r2SCAN+rVV10 gives a neutral Sn-on-Ge antisite (Sn_Ge) in monoclinic ordered Sn0.4375Ge0.125Si0.4375 in P2, monoclinic (32 atoms/cell) a mean density of states in a window of roughly ±0.4 eV centred on EF of 0.034 states/eV per atom.
r2SCAN+rVV10 predicts that the (001) surface of Pb2O3 in P21/c (7.2 Å film) has a specific surface energy of 0.96 J/m².
HSE06 hybrid DFT gives tetragonal Br6 Cs2 Pb1 Sn1 in P4/m, tetragonal a volume of 40.5 Å3/atom.
rVV10 predicts that Li4H16AsP3C4O12 in P1 (remark: doubtful: the cell isn't fully relaxed) has an average electron effective mass of 0.71 m₀.